Simulation summary

compound	symmetry	theory	result
Au₉Ag₂Ba	R-3m, #166	r²SCAN	density of states at the Fermi level with spin-orbit coupling 0.28 per eV per atom
Pt₃Y₂P	Fmmm, #69	r²SCAN	density of states at the Fermi level with spin-orbit coupling 0.27 per eV per atom; cohesive energy with SOC 5.77 eV per atom
Ti₄BiS₈	F-43m, #216	r²SCAN	density of states at the Fermi level with spin-orbit coupling 0.48 per eV per atom
BiMn2Se4	Cmcm	r²SCAN	density of states at the Fermi level with spin-orbit coupling 0.30 per eV per atom